DFT results

amorphous Ga-Zn oxide (Ga:Zn = 1:5), Zn atom (bonded to 4 O; 2.45 Å from the defect) at interstitial H (charge +1; as a hydroxyl; nearest metals Zn at 2.4 Å, Zn at 2.6 Å, Zn at 2.6 Å, Zn at 2.6 Å and Zn at 2.7 Å) by LAK on r2SCAN geometries (remark: such values missed their lab check; a learned potential made the glass) -> quadrupole coupling C_Q of ⁶⁷Zn -11.4 MHz
a-InGaZnO (In:Ga:Zn = 2:3:1), Zn atom (bonded to 4 O; 3.22 Å from the defect) at an O vacancy holding one H (charge -1; as H on metal; the missing O was bonded to 1 In and 2 Ga; nearest metals Ga at 2.0 Å, In at 2.1 Å, Ga at 2.2 Å, Ga at 2.6 Å and Ga at 3.4 Å) by LAK on r2SCAN geometries (remark: such values missed their lab check; a learned potential made the glass; it may ionize in a larger cell; metals trap two of the electrons, and in HSE06 such forms are almost never as stable as charge +1) -> quadrupole coupling C_Q of ⁶⁷Zn 17.3 MHz
amorphous In-Ga-Zn oxide (In:Ga:Zn = 1:3:2), Zn atom (bonded to 4 O at 1.92 to 2.08 Å), defect-free, quenched sample 1 by r2SCAN with semicore states (remark: such values missed their lab check; a learned potential made the glass) -> quadrupole coupling C_Q of ⁶⁷Zn 23.7 MHz
underdense amorphous InGaZnO4 of density 5.24 g/cm³, Zn atom (bonded to 3 O at 1.85 to 1.91 Å), pristine, quenched model 1 by r²SCAN (remark: such values missed their lab check; a learned potential made the glass) -> quadrupole coupling C_Q of ⁶⁷Zn 52.5 MHz, field-gradient asymmetry η 0.17
a-InGaZnO (In:Ga:Zn = 2:2:1), Zn atom (bonded to 4 O at 1.89 to 2.02 Å), pristine, quenched model 3 by LAK on r2SCAN geometries (remark: such values missed their lab check; a learned potential made the glass) -> quadrupole coupling C_Q of ⁶⁷Zn -25.4 MHz
amorphous In-Ga-Zn oxide (In:Ga:Zn = 3:1:2), Zn atom (bonded to 5 O at 1.93 to 2.32 Å), defect-free, quenched sample 7 by r²SCAN (remark: such values missed their lab check; a learned potential made the glass) -> quadrupole coupling C_Q of ⁶⁷Zn 21.1 MHz, field-gradient asymmetry η 0.47
a-InGaZnO (In:Ga:Zn = 1:3:6), Zn atom (bonded to 4 O at 1.94 to 2.09 Å), pristine, quenched model 2 by r²SCAN (remark: such values missed their lab check; a learned potential made the glass) -> quadrupole coupling C_Q of ⁶⁷Zn 37.5 MHz, field-gradient asymmetry η 0.53
a-InGaZnO (In:Ga:Zn = 2:1:3), Zn atom (neighbours O at 1.91, 1.94, 2.00 and 2.03 Å; nearest metal Ga at 2.90 Å; 2.27 Å from the defect) at an O vacancy (charge +2; the missing O was bonded to 1 In and 2 Zn; nearest metals Zn at 2.2 Å, Zn at 2.3 Å, In at 2.4 Å, Zn at 3.1 Å and In at 3.1 Å) by HSE06 on r2SCAN geometries (remark: such values missed their lab check; a learned potential made the glass) -> quadrupole coupling C_Q of ⁶⁷Zn 35.5 MHz, field-gradient asymmetry η 0.52
gallium zinc oxide (amorphous, 5 Ga per 1 Zn), Zn atom (bonded to 4 O; 2.39 Å from the defect) at interstitial H (charge -1; as a hydroxyl; nearest metals Ga at 2.3 Å, Zn at 2.4 Å, Ga at 2.5 Å, Ga at 2.6 Å and Ga at 2.7 Å) by HSE06 on r2SCAN geometries (remark: such values missed their lab check; a learned potential made the glass; metals trap two of the electrons, and in HSE06 such forms are almost never as stable as charge +1; includes a lasting rearrangement of the glass) -> quadrupole coupling C_Q of ⁶⁷Zn 22.2 MHz
indium zinc oxide (amorphous, 2 In per 1 Zn), Zn atom (bonded to 4 O at 1.91 to 1.98 Å), pristine, quenched model 2 by r2SCAN with semicore states (remark: such values missed their lab check; a learned potential made the glass) -> quadrupole coupling C_Q of ⁶⁷Zn 12.7 MHz
a-InGaZnO (In:Ga:Zn = 1:1:2), Zn atom (bonded to 5 O; 3.01 Å from the defect) at interstitial H (charge -1; as H on metal; nearest metals Zn at 1.7 Å, Zn at 1.7 Å, Zn at 2.7 Å, In at 2.9 Å and Zn at 3.0 Å) by HSE06 on r2SCAN geometries (remark: such values missed their lab check; a learned potential made the glass; usually not the lowest form at this charge) -> quadrupole coupling C_Q of ⁶⁷Zn 10.3 MHz
amorphous In-Ga-Zn oxide (In:Ga:Zn = 2:1:1), Zn atom (bonded to 4 O; 3.32 Å from the defect) at interstitial H (charge -1; as H on metal; nearest metals Zn at 1.6 Å, Ga at 1.8 Å, In at 3.0 Å, In at 3.2 Å and Zn at 3.3 Å) by LAK on r2SCAN geometries (remark: such values missed their lab check; a learned potential made the glass; usually not the lowest form at this charge) -> quadrupole coupling C_Q of ⁶⁷Zn -18.5 MHz
a-InGaZnO (In:Ga:Zn = 1:2:1), Zn atom (bonded to 4 O at 1.90 to 2.08 Å), pristine, quenched model 4 by r2SCAN with semicore states (remark: such values missed their lab check; a learned potential made the glass) -> quadrupole coupling C_Q of ⁶⁷Zn -25.0 MHz
amorphous In-Zn oxide (In:Zn = 1:1), Zn atom (bonded to 5 O at 1.94 to 2.48 Å), defect-free, quenched sample 4 by LAK on r2SCAN geometries (remark: such values missed their lab check; a learned potential made the glass) -> quadrupole coupling C_Q of ⁶⁷Zn 16.0 MHz
a-InGaZnO (In:Ga:Zn = 5:1:3), Zn atom (bonded to 5 O; 3.82 Å from the defect) at an O vacancy holding two H (charge +2; as one H on metal and a hydroxyl; the missing O was bonded to 3 In and 1 Ga; nearest metals Ga at 1.8 Å, In at 2.3 Å, In at 2.3 Å, In at 2.3 Å and In at 3.5 Å) by HSE06 on r2SCAN geometries (remark: such values missed their lab check; a learned potential made the glass) -> quadrupole coupling C_Q of ⁶⁷Zn -6.8 MHz
a-InGaZnO (In:Ga:Zn = 1:1:4), Zn atom (neighbours O at 1.94, 1.97 and 2.03 Å; H at 1.67 Å; nearest metal Zn at 2.78 Å; 1.67 Å from the defect) at an O vacancy holding two H (charge +2; as one H on metal and a hydroxyl; the missing O was bonded to 4 Zn; nearest metals Zn at 2.0 Å, Zn at 2.3 Å, Zn at 2.3 Å, Zn at 2.3 Å and Zn at 3.5 Å) by LAK on r2SCAN geometries (remark: such values missed their lab check; a learned potential made the glass; the sign means little, as η is near 1) -> quadrupole coupling C_Q of ⁶⁷Zn 15.7 MHz, field-gradient asymmetry η 0.85
amorphous In-Zn oxide (In:Zn = 1:2), Zn atom (bonded to 4 O; 3.50 Å from the defect) at an O vacancy holding two H (charge +2; as one H on metal and a hydroxyl; the missing O was bonded to 2 In and 2 Zn; nearest metals Zn at 1.9 Å, In at 2.0 Å, In at 2.3 Å, Zn at 3.0 Å and Zn at 3.5 Å) by LAK on r2SCAN geometries (remark: such values missed their lab check; a learned potential made the glass) -> quadrupole coupling C_Q of ⁶⁷Zn 29.3 MHz
gallium zinc oxide (amorphous, 1 Ga per 1 Zn), Zn atom (bonded to 4 O at 1.91 to 2.00 Å), pristine, quenched model 1 by r2SCAN with semicore states (remark: such values missed their lab check; a learned potential made the glass) -> quadrupole coupling C_Q of ⁶⁷Zn 6.2 MHz
a-InGaZnO (In:Ga:Zn = 4:2:3), Zn atom (bonded to 4 O; 2.55 Å from the defect) at an O vacancy holding two H (charge 0; as two H on metals; the missing O was bonded to 3 In and 1 Zn; nearest metals Zn at 2.1 Å, In at 2.2 Å, In at 2.3 Å, In at 2.5 Å and Zn at 3.1 Å) by r²SCAN (remark: such values missed their lab check; a learned potential made the glass) -> quadrupole coupling C_Q of ⁶⁷Zn 13.7 MHz, field-gradient asymmetry η 0.58
a-InGaZnO (In:Ga:Zn = 5:1:6), Zn atom (bonded to 4 O; 3.74 Å from the defect) at an O vacancy (charge 0; the missing O was bonded to 1 In, 1 Ga and 1 Zn; nearest metals Ga at 1.5 Å, Zn at 1.7 Å, In at 2.4 Å, Zn at 3.2 Å and In at 3.7 Å) by r²SCAN (remark: such values missed their lab check; a learned potential made the glass) -> quadrupole coupling C_Q of ⁶⁷Zn 16.8 MHz, field-gradient asymmetry η 0.37
gallium zinc oxide (amorphous, 1 Ga per 2 Zn), Zn atom (bonded to 4 O; 2.78 Å from the defect) at an O vacancy (charge 0; the missing O was bonded to 2 Ga and 2 Zn; nearest metals Ga at 1.6 Å, Ga at 1.7 Å, Zn at 2.6 Å, Zn at 2.8 Å and Zn at 3.3 Å) by HSE06 on r2SCAN geometries (remark: such values missed their lab check; a learned potential made the glass; includes a lasting rearrangement of the glass) -> quadrupole coupling C_Q of ⁶⁷Zn 33.3 MHz
indium zinc oxide (amorphous, 1 In per 3 Zn), Zn atom (bonded to 4 O at 1.98 to 2.03 Å), pristine, quenched model 2 by HSE06 on r2SCAN geometries (remark: such values missed their lab check; a learned potential made the glass) -> quadrupole coupling C_Q of ⁶⁷Zn 16.8 MHz